Relaxed structures from a DFT study of interstitial O near the interface of SiO2 on Si0.75Ge0.25(110) strained to Si

They can include metastable forms and reference structures, such as a clean host or a free molecule. Learned potentials proposed many of the starting structures, and made any amorphous part.

A periodic cell (Ge24H6O74Si128, charge -2), relaxed in r2SCAN:
232
Lattice="10.8886 0 0 0 11.5491 0 -0.1192 0.8476 31.2664" pbc="T T T"
Si 1.506 4.108 0.548
Si 1.488 0.328 0.618
Si 7.937 2.168 0.634
Si 7.973 6.081 0.634
Si 2.863 6.047 0.67
Si 1.458 7.907 0.651
Si 2.726 9.888 0.688
Si 2.894 2.21 0.77
Si 6.684 4.141 0.838
Si 6.718 8.039 0.848
Si 8.079 9.941 0.809
Si 6.636 0.221 0.85
Si 0.007 0.31 2.505
Si 9.498 2.209 2.451
Si 0.023 4.126 2.457
Si 9.496 6.03 2.465
Ge 0.017 7.957 2.569
Si 9.539 9.931 2.623
Si 4.026 6.056 2.696
Si 3.989 9.909 2.672
Si 5.346 0.253 2.772
Si 4.043 2.186 2.78
Ge 5.397 4.129 2.806
Ge 5.399 8 2.794
Si 1.248 0.282 4.539
Si 8.153 2.198 4.455
Si 1.294 4.158 4.489
Si 8.193 6.042 4.493
Si 6.776 0.301 4.613
Si 2.671 6.054 4.589
Si 1.294 7.949 4.611
Ge 2.649 9.904 4.615
Ge 8.176 9.917 4.603
Ge 2.63 2.204 4.65
Si 6.849 4.129 4.656
Si 6.821 7.951 4.682
Si 9.509 6.077 6.447
Si 10.85 0.272 6.498
Ge 9.432 2.173 6.483
Ge 10.861 4.131 6.482
Si 4.087 6.032 6.485
Si 10.846 7.984 6.543
Si 4.087 9.918 6.537
Si 5.472 0.266 6.572
Ge 4.082 2.213 6.609
Si 5.485 4.145 6.569
Si 5.432 7.976 6.589
Si 9.525 9.912 6.564
Ge 2.697 6.019 8.416
Ge 8.148 6.026 8.407
Si 1.344 8 8.449
Si 2.719 9.912 8.438
Ge 1.348 0.297 8.453
Si 6.75 0.264 8.547
Si 8.085 2.194 8.483
Si 1.334 4.088 8.464
Si 6.847 8.009 8.488
Si 8.169 9.939 8.482
Si 2.721 2.226 8.565
Si 6.732 4.113 8.553
Si 9.485 2.189 10.395
Si -0.006 4.087 10.411
Ge 9.555 6.072 10.402
Si 3.897 6.48 10.435
Si 0.035 8.023 10.432
O 3 7.981 10.426
Si 9.525 9.898 10.416
Ge 5.254 11.659 10.448
Si -0.025 11.823 10.438
Si 4.088 2.212 10.471
Ge 5.256 4.31 10.459
Si 5.678 8 10.489
Si 3.874 9.5 10.461
Si 8.095 2.196 12.31
Si 6.735 11.833 12.346
Si 2.701 2.184 12.373
Si 1.316 4.072 12.372
Si 6.738 4.103 12.353
Ge 2.657 6.023 12.419
Ge 8.164 6.014 12.409
Si 1.312 8.015 12.441
Ge 8.191 9.944 12.411
Si 1.356 11.82 12.373
Si 6.854 7.995 12.482
Si 2.697 9.919 12.475
Si 4.063 2.171 14.3
Ge 9.489 2.216 14.253
Si 0.003 4.128 14.316
Si 5.442 4.066 14.321
Si 9.545 6.047 14.338
Si 5.435 11.829 14.315
Ge 4.109 6.051 14.36
Si -0.045 7.983 14.366
Si 5.43 8.032 14.383
Si 4.041 9.932 14.413
Si 9.501 9.887 14.401
Ge 0.02 11.803 14.357
Si 1.467 4.093 16.163
Ge 8.074 6.045 16.214
Si 2.794 2.168 16.269
Ge 8.199 2.191 16.289
Si 6.735 4.083 16.273
Si 2.733 6.035 16.291
Si 8.075 9.918 16.274
Si 6.747 11.832 16.267
Si 1.365 11.855 16.342
Ge 1.306 7.974 16.365
Si 6.694 8.019 16.383
Si 2.717 9.921 16.397
Si 0.196 4.195 18.073
Si 9.52 5.939 18.066
Si 4.114 2.182 18.229
Si 9.674 2.325 18.187
Si 5.444 4.109 18.24
Si 4.033 5.99 18.224
Si 9.414 9.973 18.176
Si 5.448 11.797 18.221
Si 10.669 7.976 18.257
Si -0.024 11.814 18.264
Si 5.294 7.946 18.358
Si 4 9.971 18.395
H 3.19 2.174 19.406
O 8.649 2.747 19.422
O 8.628 5.503 19.401
O 1.047 4.35 19.505
O 6.395 4.109 19.605
O 3.129 5.991 19.61
O 8.541 10.109 19.585
O 0.859 11.585 19.648
O 6.433 11.735 19.555
O 6.117 7.68 19.8
O 3.137 10.261 19.796
Si 7.972 4.124 19.945
Si 1.912 5.35 20.442
Si 0.273 7.929 20.533
Si 7.431 10.865 20.468
Si 1.774 10.644 20.592
O 1.014 6.558 21.034
O 1.067 9.259 21.035
H 9.846 7.958 21.205
Si 6.118 8.198 21.318
O 6.661 9.722 21.329
O 8.243 4.121 21.52
O 8.088 11.899 21.529
O 2.491 4.517 21.698
O 4.637 8.225 22
O 1.974 11.464 21.97
O 6.986 7.218 22.304
O 3.116 2.11 22.615
O 4.96 3.998 22.597
Si 3.362 3.703 22.75
Si 7.705 0.842 23.015
O 6.607 2.019 23.03
Si 8.729 4.602 22.957
O 9.191 6.162 23.027
Si 2.097 0.983 23.167
O 9.98 3.727 23.458
Si 8.106 7.28 23.486
O 0.72 1.694 23.647
Si 6.092 3.426 23.619
Si 4.456 8.342 23.602
O 8.427 8.874 23.663
O 9.038 1.286 23.788
O 7.026 11.175 23.804
O 7.383 4.376 23.858
O 3.212 9.283 23.983
Si 10.222 2.298 24.184
O 4.13 6.868 24.216
O 2.94 4.073 24.282
O 5.826 8.932 24.252
Si 7.237 9.716 24.415
O 2.691 11.783 24.482
H 0.385 9.201 24.771
O 0.79 10.068 24.828
O 7.825 6.861 25.05
Si 2.389 10.267 24.972
O 5.345 3.283 25.062
Si 3.897 3.812 25.571
Si 3.616 6.709 25.749
O 10.137 2.545 25.791
O 2.012 6.973 25.84
O 7.603 9.92 25.977
O 10.296 7.166 26.107
O 9.082 4.893 26.33
O 4.006 5.248 26.324
Si 8.815 6.488 26.281
O 3.257 2.694 26.526
O 2.858 10.021 26.508
H 6.704 12.265 26.482
O 4.378 7.858 26.579
Si 0.809 7.042 26.919
Si 9.465 3.449 26.956
Si 6.779 10.898 26.993
O 5.305 10.299 27.159
Si 4.076 9.287 27.281
O 8.125 2.809 27.611
O 8.15 7.053 27.634
O 1.368 1.319 27.784
O 0.882 5.754 27.863
O 1.011 8.307 27.886
Si 2.646 2.286 27.953
O 10.472 3.595 28.217
O 7.474 10.879 28.45
O 9.86 12.037 28.538
O 2.173 3.637 28.716
O 9.683 9.437 28.695
O 3.738 1.487 28.842
Si 0.792 4.473 28.827
O 3.867 8.907 28.839
O 7.37 4.964 28.889
Si 7.444 3.365 28.98
Si 7.427 6.561 28.991
Si 0.534 12.134 28.957
O 5.92 2.85 29.051
O 5.923 7.166 29.063
Si 0.356 9.19 29.055
O 1.11 10.624 29.105
Si 8.934 10.819 29.096
Si 4.77 8.002 29.849
Si 4.802 2.073 29.916
O 8.3 2.926 30.291
O 8.321 6.981 30.283
O 0.657 1.341 30.381
O 0.549 4.89 30.364
O 0.475 8.522 30.513
O 3.776 6.989 30.626
O 8.871 10.909 30.697
O 5.532 0.916 30.769
H 3.53 10.756 30.796
O 3.994 3.062 30.902
O 5.521 9.009 30.857
H 5.606 5.035 30.971

A periodic cell (Ge24H6O74Si128, charge -2), relaxed in r2SCAN:
232
Lattice="10.8886 0 0 0 11.5491 0 -0.1192 0.8476 31.2664" pbc="T T T"
Si 1.511 4.103 0.545
Si 1.497 0.32 0.619
Si 7.941 2.16 0.628
Si 7.979 6.078 0.637
Si 2.871 6.041 0.651
Si 1.462 7.899 0.662
Si 2.732 9.879 0.696
Si 6.637 0.215 0.85
Si 2.9 2.206 0.77
Si 6.691 4.136 0.836
Si 6.72 8.033 0.848
Si 8.081 9.934 0.812
Si 9.512 2.196 2.436
Si 0.024 4.122 2.449
Si 0.014 0.296 2.501
Si 9.505 6.031 2.469
Ge 0.035 7.95 2.594
Si 9.546 9.918 2.625
Si 4.035 6.052 2.671
Si 3.986 9.902 2.686
Si 5.346 0.245 2.773
Si 4.049 2.185 2.782
Ge 5.41 4.127 2.809
Ge 5.403 7.997 2.795
Si 8.168 2.179 4.433
Si 1.244 0.27 4.543
Si 1.288 4.158 4.482
Si 8.222 6.047 4.51
Si 2.663 6.057 4.547
Si 6.79 0.285 4.602
Ge 2.616 2.199 4.642
Si 6.889 4.118 4.642
Ge 2.64 9.889 4.626
Ge 8.199 9.902 4.617
Si 1.272 7.942 4.674
Si 6.833 7.946 4.676
Si 4.128 5.996 6.388
Si 10.838 0.246 6.502
Si 5.468 0.266 6.548
Ge 9.443 2.165 6.463
Si 5.511 4.118 6.535
Ge 10.832 4.144 6.465
Si 9.545 6.145 6.472
Si 4.095 9.911 6.538
Ge 4.076 2.209 6.591
Si 5.429 7.964 6.568
Si 9.554 9.853 6.581
Si 0.09 7.987 6.718
Ge 2.744 5.885 8.273
Si 1.31 4.043 8.428
Ge 8.121 6.052 8.399
Ge 1.345 0.264 8.453
Si 6.785 0.289 8.494
Si 2.703 2.2 8.544
Si 8.105 2.221 8.464
Si 6.729 4.124 8.536
Si 6.77 8.014 8.514
Si 2.763 9.917 8.467
Si 8.141 9.921 8.469
Si 1.601 7.919 8.797
O 2.631 7.715 10.224
Si 9.494 2.205 10.386
Si -0.005 4.11 10.397
Ge 9.512 6.069 10.398
Si 3.789 6.423 10.362
Si 9.467 9.923 10.416
Si -0.041 11.821 10.429
Ge 5.394 0.324 10.455
Si 4.049 2.295 10.463
Ge 5.287 4.352 10.467
Si 5.481 8.032 10.475
Si 10.826 8.04 10.465
Si 4.063 9.905 10.451
Si 8.127 2.224 12.322
Si 2.68 2.189 12.375
Si 1.309 4.09 12.365
Si 6.739 4.102 12.374
Ge 2.666 6.033 12.431
Ge 8.123 6.037 12.399
Si 1.289 8.005 12.417
Si 6.763 7.999 12.436
Si 2.703 9.889 12.401
Ge 8.144 9.931 12.406
Si 1.354 11.802 12.352
Si 6.771 11.871 12.405
Si 4.043 2.182 14.303
Ge 9.511 2.226 14.257
Si 5.433 4.067 14.332
Si -0.006 4.157 14.304
Si 9.531 6.08 14.315
Ge 0.016 11.794 14.342
Si 5.409 11.839 14.326
Ge 4.103 6.053 14.377
Si -0.032 8.005 14.371
Si 5.415 8.034 14.385
Si 4.022 9.929 14.378
Si 9.48 9.884 14.389
Si 1.449 4.109 16.16
Ge 8.073 6.058 16.204
Si 2.768 2.176 16.265
Ge 8.199 2.194 16.281
Si 6.738 4.09 16.274
Si 2.722 6.043 16.302
Si 8.067 9.923 16.27
Si 6.74 11.839 16.266
Si 1.349 11.854 16.336
Ge 1.296 7.982 16.38
Si 6.686 8.026 16.379
Si 2.709 9.927 16.378
Si 0.184 4.204 18.075
Si 9.507 5.946 18.066
Si 4.1 2.19 18.22
Si 9.666 2.33 18.185
Si 5.438 4.112 18.238
Si 4.028 5.995 18.228
Si 9.402 9.979 18.174
Si 5.438 11.807 18.219
Si 10.656 7.983 18.267
Si -0.035 11.817 18.261
Si 5.289 7.952 18.355
Si 3.997 9.977 18.378
H 3.183 2.184 19.402
O 8.634 2.75 19.414
O 8.603 5.506 19.389
O 1.045 4.359 19.5
O 6.379 4.104 19.61
O 3.131 5.993 19.619
O 8.522 10.116 19.578
O 0.849 11.589 19.643
O 6.415 11.746 19.558
O 6.112 7.689 19.795
O 3.125 10.264 19.773
Si 7.958 4.126 19.942
Si 1.909 5.354 20.445
Si 0.268 7.936 20.541
Si 7.416 10.873 20.467
Si 1.771 10.65 20.583
O 1.01 6.563 21.034
O 1.069 9.265 21.033
H 9.846 7.968 21.223
Si 6.114 8.201 21.317
O 6.648 9.729 21.327
O 8.244 4.124 21.515
O 8.079 11.905 21.526
O 2.481 4.517 21.699
O 4.633 8.221 21.998
O 1.98 11.472 21.957
O 6.988 7.222 22.298
O 3.116 2.113 22.616
O 4.955 4.005 22.595
Si 3.358 3.706 22.752
Si 7.699 0.846 23.013
O 6.604 2.026 23.027
Si 8.726 4.606 22.952
O 9.191 6.165 23.02
Si 2.095 0.985 23.16
O 9.976 3.728 23.454
Si 8.107 7.285 23.482
O 0.715 1.695 23.635
Si 6.088 3.432 23.617
Si 4.454 8.342 23.601
O 8.426 8.879 23.655
O 9.035 1.287 23.784
O 7.019 11.178 23.8
O 7.379 4.383 23.852
O 3.212 9.285 23.979
Si 10.219 2.299 24.179
O 4.129 6.868 24.216
O 5.827 8.931 24.246
O 2.937 4.076 24.285
Si 7.235 9.719 24.41
O 2.682 11.781 24.475
H 0.374 9.198 24.824
O 0.786 10.065 24.822
O 7.833 6.865 25.047
Si 2.384 10.265 24.969
O 5.343 3.287 25.06
Si 3.896 3.814 25.573
O 10.138 2.545 25.785
Si 3.62 6.712 25.751
O 2.017 6.978 25.846
O 7.606 9.922 25.971
O 10.303 7.172 26.107
O 9.09 4.895 26.324
O 4.007 5.25 26.325
Si 8.822 6.49 26.279
H 6.722 0.722 26.481
O 3.258 2.693 26.524
O 2.858 10.021 26.504
O 4.386 7.863 26.574
Si 0.813 7.041 26.925
Si 9.468 3.449 26.952
Si 6.786 10.901 26.988
O 5.306 10.311 27.141
Si 4.083 9.293 27.274
O 8.125 2.811 27.603
O 8.158 7.052 27.633
O 1.371 1.313 27.785
O 0.882 5.748 27.86
O 1.014 8.302 27.897
Si 2.649 2.281 27.953
O 10.475 3.59 28.212
O 7.478 10.874 28.446
O 9.863 12.033 28.539
O 2.175 3.633 28.714
O 9.685 9.434 28.699
O 3.743 1.484 28.839
Si 0.793 4.468 28.825
O 3.88 8.918 28.832
O 7.376 4.963 28.888
O 5.921 2.849 29.045
Si 7.445 3.364 28.975
Si 7.433 6.561 28.99
Si 0.537 12.129 28.96
O 5.93 7.167 29.054
Si 0.357 9.187 29.066
O 1.113 10.62 29.109
Si 8.935 10.816 29.097
Si 4.774 8 29.839
Si 4.807 2.07 29.913
O 8.3 2.918 30.285
O 8.324 6.98 30.284
O 0.664 1.337 30.383
O 0.55 4.884 30.362
O 0.471 8.523 30.525
O 3.768 6.984 30.595
O 8.87 10.91 30.698
O 5.539 0.912 30.763
H 3.545 10.745 30.811
O 3.999 3.058 30.901
O 5.521 8.998 30.859
H 5.613 5.035 30.97

A periodic cell (Ge24H6O74Si128), relaxed in r2SCAN:
232
Lattice="10.8886 0 0 0 11.5491 0 -0.1192 0.8476 31.2664" pbc="T T T"
Si 1.528 4.102 0.526
Si 1.519 0.327 0.595
Si 7.961 2.16 0.608
Si 2.89 6.04 0.618
Si 8 6.08 0.614
Si 1.489 7.904 0.635
Si 2.753 9.886 0.68
Si 6.659 0.219 0.836
Si 2.923 2.21 0.751
Si 6.717 4.136 0.812
Si 6.742 8.036 0.82
Si 8.1 9.939 0.785
Si 9.526 2.2 2.428
Si 0.045 4.119 2.439
Si 9.529 6.028 2.447
Si 0.04 0.307 2.484
Si 4.07 6.051 2.629
Ge 0.045 7.957 2.556
Si 9.573 9.931 2.594
Si 4.019 9.908 2.67
Si 5.377 0.252 2.766
Si 4.075 2.186 2.765
Ge 5.436 4.123 2.782
Ge 5.429 8 2.767
Si 8.198 2.188 4.439
Si 1.278 0.276 4.519
Si 1.314 4.158 4.468
Si 2.694 6.05 4.492
Si 8.235 6.044 4.476
Si 6.814 0.291 4.602
Ge 2.65 2.204 4.625
Si 6.897 4.122 4.628
Si 1.329 7.947 4.593
Si 6.868 7.956 4.636
Ge 2.677 9.903 4.614
Ge 8.225 9.912 4.577
Si 4.142 6.042 6.331
Si 9.534 6.087 6.449
Si 0.007 0.252 6.485
Si 5.486 0.257 6.548
Ge 9.5 2.166 6.459
Ge 0.014 4.149 6.486
Si 5.508 4.137 6.516
Si 0.012 7.979 6.548
Si 5.475 7.979 6.523
Si 4.109 9.898 6.545
Ge 4.103 2.207 6.578
Si 9.561 9.901 6.551
Ge 2.798 6.042 8.255
Si 8.156 2.185 8.449
Ge 8.16 6.061 8.405
Ge 1.367 0.262 8.465
Si 6.804 0.267 8.491
Si 2.722 2.218 8.52
Si 1.386 4.124 8.467
Si 6.81 4.097 8.463
Si 1.387 7.967 8.474
Si 6.824 8.033 8.458
Si 2.759 9.864 8.486
Si 8.199 9.923 8.466
Si 4.237 6.114 10.115
Si 9.513 2.199 10.386
Si 0.02 4.104 10.41
Ge 5.451 4.112 10.429
Ge 9.552 6.063 10.404
Si 0.049 7.999 10.449
Si 5.528 8.02 10.404
Si 9.538 9.886 10.409
Si -0.022 11.818 10.433
Ge 5.391 11.806 10.447
Si 4.013 2.211 10.465
Si 4.04 9.83 10.464
O 2.984 6.308 11.109
Si 8.131 2.194 12.316
Si 2.675 2.183 12.409
Si 1.218 4.024 12.444
Si 6.777 4.096 12.41
Ge 8.137 6.05 12.392
Si 6.746 7.987 12.423
Si 2.698 9.871 12.43
Ge 8.161 9.899 12.386
Si 1.346 11.793 12.363
Si 6.769 11.834 12.396
Si 1.163 8.096 12.542
Ge 2.361 6.07 12.755
Si 4.041 2.166 14.322
Ge 9.453 2.184 14.296
Si 5.416 4.061 14.338
Si 9.49 6.062 14.345
Si 5.409 11.824 14.328
Si 10.809 4.111 14.376
Ge 4.107 6.062 14.422
Si 5.415 8.04 14.387
Si 4.015 9.92 14.399
Si 9.407 9.915 14.427
Ge 0 11.783 14.359
Si 10.743 8.034 14.461
Si 1.428 4.092 16.189
Ge 8.04 6.05 16.23
Si 2.757 2.165 16.281
Ge 8.153 2.175 16.316
Si 6.706 4.084 16.294
Si 2.696 6.033 16.329
Si 8.017 9.935 16.308
Si 6.685 11.836 16.3
Ge 1.275 7.98 16.407
Si 6.663 8.021 16.395
Si 2.692 9.922 16.391
Si 1.331 11.848 16.352
Si 0.168 4.198 18.109
Si 9.491 5.942 18.082
Si 9.643 2.324 18.208
Si 9.382 9.975 18.194
Si 4.062 2.186 18.254
Si 5.404 4.106 18.266
Si 4 5.993 18.26
Si 10.636 7.979 18.293
Si -0.056 11.811 18.281
Si 5.397 11.804 18.257
Si 5.266 7.946 18.376
Si 3.972 9.964 18.402
H 3.118 2.192 19.412
O 8.602 2.748 19.417
O 8.573 5.502 19.386
O 1.021 4.357 19.529
O 6.358 4.101 19.619
O 3.085 6.008 19.627
O 8.507 10.112 19.588
O 0.833 11.582 19.649
O 6.409 11.744 19.558
O 6.106 7.689 19.795
O 3.082 10.229 19.776
Si 7.937 4.125 19.962
Si 1.885 5.353 20.479
Si 7.404 10.874 20.484
Si 0.239 7.932 20.577
Si 1.746 10.643 20.607
O 0.978 6.559 21.059
O 1.026 9.268 21.057
H 9.8 7.962 21.218
Si 6.107 8.196 21.326
O 6.627 9.729 21.324
O 8.243 4.128 21.521
O 8.076 11.91 21.525
O 2.485 4.521 21.714
O 4.624 8.209 21.994
O 1.984 11.476 21.958
O 6.994 7.22 22.29
O 3.126 2.115 22.61
O 4.962 4.011 22.6
Si 3.368 3.707 22.766
Si 7.705 0.853 23.02
O 6.615 2.036 23.023
Si 8.733 4.611 22.962
O 9.197 6.17 23.012
Si 2.106 0.991 23.165
O 9.984 3.73 23.449
Si 8.113 7.289 23.478
O 0.726 1.701 23.627
Si 6.097 3.438 23.623
Si 4.451 8.34 23.601
O 8.425 8.885 23.644
O 9.046 1.288 23.779
O 7.021 11.183 23.797
O 7.387 4.392 23.858
O 3.209 9.282 23.974
Si 10.231 2.3 24.173
O 4.139 6.865 24.217
O 5.828 8.933 24.232
O 2.946 4.072 24.296
Si 7.235 9.722 24.405
O 2.694 11.782 24.474
H 0.365 9.217 24.837
O 0.787 10.079 24.818
O 7.846 6.871 25.043
Si 2.386 10.267 24.966
O 5.357 3.287 25.065
Si 3.913 3.817 25.582
O 10.156 2.544 25.78
Si 3.638 6.713 25.755
O 2.035 6.975 25.85
O 7.604 9.921 25.967
O 10.321 7.175 26.101
O 9.108 4.898 26.315
O 4.028 5.253 26.333
Si 8.842 6.493 26.267
H 6.735 0.731 26.475
O 3.279 2.697 26.537
O 2.859 10.02 26.5
O 4.404 7.87 26.572
Si 9.485 3.452 26.939
Si 0.829 7.042 26.921
Si 6.789 10.909 26.98
O 5.307 10.328 27.143
Si 4.091 9.301 27.263
O 8.141 2.815 27.592
O 8.181 7.05 27.626
O 1.386 1.315 27.783
O 0.892 5.756 27.87
O 1.03 8.304 27.896
Si 2.661 2.286 27.956
O 10.485 3.59 28.208
O 7.483 10.878 28.441
O 9.874 12.038 28.527
O 2.183 3.631 28.729
O 9.695 9.435 28.691
Si 0.801 4.468 28.819
O 3.891 8.924 28.826
O 3.748 1.486 28.853
O 7.395 4.962 28.903
Si 0.546 12.132 28.948
O 5.946 2.842 29.047
Si 7.468 3.362 28.962
Si 7.456 6.561 28.976
O 5.955 7.17 29.05
Si 0.367 9.191 29.053
O 1.121 10.624 29.119
Si 8.946 10.82 29.076
Si 4.791 8.002 29.815
Si 4.825 2.071 29.906
O 8.326 2.912 30.276
O 8.349 6.985 30.274
O 0.668 1.34 30.379
O 0.552 4.878 30.364
O 0.479 8.529 30.521
O 3.788 6.978 30.575
O 8.89 10.917 30.683
O 5.545 0.912 30.771
H 3.582 10.748 30.81
O 4.035 3.068 30.905
O 5.527 8.994 30.854
H 5.621 5.042 30.963

A periodic cell (Ge24H6O74Si128), relaxed in r2SCAN:
232
Lattice="10.8886 0 0 0 11.5491 0 -0.1192 0.8476 31.2664" pbc="T T T"
Si 1.53 4.083 0.528
Si 1.516 0.304 0.604
Si 7.955 2.139 0.607
Si 2.89 6.022 0.629
Si 7.992 6.061 0.622
Si 1.487 7.883 0.646
Si 2.751 9.864 0.682
Si 6.653 0.195 0.836
Si 2.925 2.186 0.76
Si 6.71 4.115 0.814
Si 6.734 8.016 0.838
Si 8.096 9.915 0.8
Si 9.523 2.174 2.42
Si 0.037 4.097 2.429
Si 0.029 0.276 2.487
Si 9.522 6.009 2.455
Si 4.064 6.03 2.646
Ge 0.048 7.928 2.575
Si 9.566 9.898 2.617
Si 4.003 9.884 2.676
Si 5.377 0.214 2.774
Si 4.076 2.158 2.777
Ge 5.433 4.102 2.786
Ge 5.424 7.979 2.792
Si 8.184 2.15 4.417
Si 1.247 0.255 4.529
Si 1.295 4.137 4.457
Si 2.681 6.024 4.507
Si 8.239 6.026 4.49
Si 6.821 0.252 4.609
Ge 2.628 2.178 4.622
Si 6.907 4.095 4.62
Si 1.312 7.921 4.638
Ge 2.655 9.881 4.615
Ge 8.247 9.858 4.623
Si 6.851 7.925 4.675
Si 4.147 5.984 6.344
Ge 10.844 4.104 6.442
Si 5.475 0.246 6.535
Si 10.85 0.227 6.497
Ge 9.435 2.144 6.456
Si 5.516 4.089 6.498
Si 9.54 6.094 6.474
Si 4.094 9.896 6.529
Ge 4.078 2.188 6.571
Si 5.438 7.954 6.559
Si 9.587 9.834 6.625
Si 0.11 7.911 6.668
Ge 2.769 5.829 8.223
Si 1.295 4.03 8.423
Ge 8.127 6.064 8.404
Ge 1.325 0.269 8.46
Si 6.778 0.29 8.482
Si 2.702 2.183 8.517
Si 8.11 2.208 8.464
Si 6.736 4.139 8.483
Si 6.759 8.015 8.512
Si 2.762 9.928 8.46
Si 8.143 9.913 8.483
Si 1.571 7.953 8.811
O 2.569 7.664 10.198
Si 9.481 2.224 10.388
Si -0.006 4.12 10.4
Ge 5.307 4.235 10.412
Ge 9.504 6.075 10.404
Si 3.753 6.461 10.368
Si 9.434 9.946 10.444
Si 10.835 11.827 10.438
Ge 5.407 0.317 10.452
Si 3.986 2.261 10.463
Si 5.479 8.039 10.478
Si 10.795 8.062 10.482
Si 4.04 9.922 10.459
Si 8.091 2.256 12.3
Si 6.743 0.353 12.423
Si 2.655 2.189 12.4
Si 1.299 4.101 12.368
Si 6.698 4.172 12.393
Ge 8.114 6.078 12.402
Si 1.266 8.018 12.437
Si 2.686 9.895 12.414
Ge 8.119 9.96 12.428
Si 1.325 11.809 12.364
Ge 2.662 6.038 12.461
Si 6.738 8.031 12.454
Si 4.022 2.198 14.321
Ge 9.473 2.267 14.251
Si -0.019 4.181 14.309
Si 9.511 6.101 14.328
Ge -0.017 11.82 14.346
Si 5.386 11.857 14.343
Si 5.404 4.088 14.357
Ge 4.086 6.078 14.409
Si -0.051 8.023 14.387
Si 5.398 8.057 14.403
Si 3.999 9.947 14.391
Si 9.457 9.908 14.404
Si 1.426 4.127 16.171
Ge 8.056 6.075 16.214
Si 2.746 2.197 16.28
Ge 8.184 2.214 16.287
Si 6.723 4.108 16.289
Si 2.693 6.063 16.318
Si 8.05 9.94 16.284
Si 1.319 11.881 16.342
Si 6.726 11.857 16.273
Ge 1.271 8.004 16.399
Si 6.671 8.044 16.393
Si 2.68 9.951 16.382
Si 0.167 4.221 18.094
Si 9.49 5.963 18.078
Si 4.08 2.204 18.234
Si 9.65 2.346 18.198
Si 4.008 6.014 18.244
Si 9.386 9.991 18.19
Si 5.424 11.824 18.229
Si 5.413 4.13 18.256
Si 10.638 7.997 18.287
Si -0.056 11.831 18.279
Si 5.272 7.968 18.369
Si 3.981 9.994 18.382
H 3.154 2.193 19.407
O 8.594 2.768 19.395
O 8.568 5.523 19.381
O 1.038 4.373 19.504
O 6.355 4.124 19.62
O 3.103 6.021 19.619
O 8.5 10.124 19.58
O 0.842 11.599 19.643
O 6.409 11.759 19.551
O 6.1 7.71 19.795
O 3.109 10.276 19.766
Si 7.935 4.143 19.953
Si 1.898 5.364 20.464
Si 7.402 10.887 20.478
Si 0.257 7.946 20.566
Si 1.763 10.663 20.594
O 0.99 6.569 21.045
O 1.062 9.276 21.034
H 9.827 7.987 21.226
Si 6.105 8.213 21.327
O 6.626 9.745 21.325
O 8.254 4.134 21.512
O 8.074 11.92 21.522
O 2.488 4.525 21.701
O 4.624 8.224 22
O 1.986 11.484 21.957
O 6.992 7.235 22.291
O 3.127 2.121 22.611
O 4.961 4.018 22.596
Si 3.366 3.714 22.759
Si 7.704 0.859 23.018
O 6.611 2.04 23.023
Si 8.733 4.617 22.956
O 9.194 6.178 23.01
Si 2.107 0.996 23.166
O 9.984 3.739 23.451
Si 8.111 7.296 23.48
O 0.727 1.708 23.627
Si 6.094 3.443 23.619
Si 4.453 8.347 23.607
O 8.426 8.89 23.652
O 9.046 1.297 23.775
O 7.385 4.397 23.849
O 7.026 11.19 23.803
O 3.208 9.286 23.985
Si 10.231 2.307 24.171
O 4.141 6.871 24.22
O 5.828 8.942 24.241
O 2.943 4.079 24.29
Si 7.237 9.729 24.411
O 2.692 11.787 24.477
H 0.368 9.219 24.839
O 0.787 10.082 24.829
O 7.845 6.872 25.045
Si 2.386 10.273 24.974
O 5.353 3.292 25.062
Si 3.906 3.817 25.576
O 10.157 2.545 25.779
Si 3.634 6.712 25.755
O 2.03 6.975 25.848
O 7.605 9.925 25.974
O 10.317 7.171 26.111
O 9.102 4.895 26.32
O 4.019 5.25 26.333
Si 8.837 6.49 26.271
H 6.732 0.729 26.502
O 3.271 2.693 26.528
O 2.86 10.024 26.509
O 4.396 7.865 26.581
Si 9.483 3.448 26.939
Si 0.829 7.035 26.924
Si 6.789 10.903 26.995
O 5.308 10.319 27.157
Si 4.087 9.297 27.273
O 8.141 2.808 27.593
O 8.172 7.042 27.631
O 1.384 1.301 27.787
Si 2.66 2.273 27.949
O 0.899 5.744 27.867
O 1.033 8.292 27.906
O 10.484 3.584 28.209
O 7.484 10.861 28.457
O 9.873 12.022 28.543
O 2.185 3.616 28.728
O 9.696 9.419 28.703
O 3.751 1.472 28.842
Si 0.806 4.457 28.816
O 3.889 8.916 28.837
O 7.391 4.952 28.911
Si 7.466 3.351 28.964
Si 7.451 6.551 28.982
Si 0.548 12.118 28.955
O 5.946 2.829 29.052
O 5.95 7.161 29.06
Si 0.368 9.176 29.064
O 1.122 10.61 29.13
Si 8.946 10.803 29.091
Si 4.785 7.99 29.825
Si 4.824 2.051 29.903
O 8.323 2.896 30.277
O 8.342 6.973 30.283
O 0.672 1.328 30.385
O 0.561 4.865 30.363
O 0.478 8.511 30.532
O 3.784 6.963 30.583
O 8.891 10.894 30.7
O 5.544 0.89 30.768
H 3.578 10.73 30.811
O 4.03 3.041 30.908
O 5.518 8.976 30.874
H 5.615 5.023 30.964
